DFT results

Compound; Theory; Remark; Result
SiGe(110)/HoAuSn(110) interface, coincidence cell 2; r2SCAN+rVV10; -; "interface separation energy 1.99 J/m²; shortest distance across the interface 2.44 Å; potential step due to the interface dipole 0.780 eV"
Hf3Al3C5(0001)/ε-GaSe(0001) interface; r2SCAN+rVV10; this method failed a lab check: work of separation; interface separation energy 0.833 J/m²
orthorhombic BaTiO3(010)/SnO(001) interface; r2SCAN+rVV10; -; "interface separation energy 0.373 J/m²; shortest distance across the interface 3.27 Å; potential step due to the interface dipole -0.242 eV"
I-42d SiO2(110) on Ibam SiSe2(110); r2SCAN+rVV10; -; "interface separation energy 0.295 J/m²; shortest distance across the interface 1.64 Å; potential step due to the interface dipole -0.969 eV"
MgCl2(0001)/cubic C(110) interface; r2SCAN+rVV10; -; "interface separation energy 0.250 J/m²; shortest distance across the interface 3.34 Å; potential step due to the interface dipole -0.0520 eV"
Ti3InN(100)/TiN(100) interface; r2SCAN+rVV10; -; "interface separation energy 4.31 J/m²; shortest distance across the interface 2.05 Å; Φ(film) − Φ(substrate) 0.900 eV"
cubic GaN(110)/GeSe(100) interface; r2SCAN+rVV10; -; "interface separation energy 1.01 J/m²; shortest distance across the interface 2.07 Å; potential step due to the interface dipole 0.118 eV"
Fm-3m Na2O(110) on P-4m2 Si3Ge(112) [diamond structure (110)]; r2SCAN+rVV10; -; "interface separation energy 2.05 J/m²; shortest distance across the interface 1.72 Å; potential step due to the interface dipole -3.81 eV"
tetragonal YSi2(103)/Tm(0001) interface; r2SCAN+rVV10; -; "interface separation energy 2.57 J/m²; shortest distance across the interface 2.76 Å; Φ(film) − Φ(substrate) 0.864 eV"
Al(111)/Co2Si(001) interface, coincidence cell 2; r2SCAN+rVV10; -; "interface separation energy 3.61 J/m²; shortest distance across the interface 2.35 Å; Φ(film) − Φ(substrate) -0.745 eV"
InSe(0001) (P63/mmc)/SrZn2P2(0001) interface; r2SCAN+rVV10; -; "interface separation energy 0.468 J/m²; shortest distance across the interface 2.72 Å; potential step due to the interface dipole -0.567 eV"
Al(100)/BaNb7O9(001) interface; r2SCAN+rVV10; -; "interface separation energy 1.15 J/m²; shortest distance across the interface 1.95 Å; Φ(film) − Φ(substrate) 1.34 eV"
KI(110)/rhombohedral Al2O3(01-12) interface, coincidence cell 2; r2SCAN+rVV10; -; "interface separation energy 0.340 J/m²; shortest distance across the interface 2.76 Å; potential step due to the interface dipole -0.730 eV"
R-3 CaSnO3(10-14) on Cmcm Sr2Ta2O7(010); r2SCAN+rVV10; -; "interface separation energy 1.15 J/m²; shortest distance across the interface 2.26 Å; potential step due to the interface dipole 1.37 eV"
Ta2C(0001)/α-W(110) interface; r2SCAN+rVV10; -; "interface separation energy 5.92 J/m²; shortest distance across the interface 2.64 Å; Φ(film) − Φ(substrate) 0.0706 eV"
Rb2PtC2(11-20)/rhombohedral Al2O3(01-12) interface; r2SCAN+rVV10; -; "interface separation energy 0.838 J/m²; shortest distance across the interface 2.53 Å; potential step due to the interface dipole -1.96 eV"